DFT results

alpha-Al2O3 (R-3c), interstitial Au | DD-RSH-CAM (remark: this charge state isn't settled) | distance between Au and its nearest neighbor Al in the -5 charge state: 2.22 Å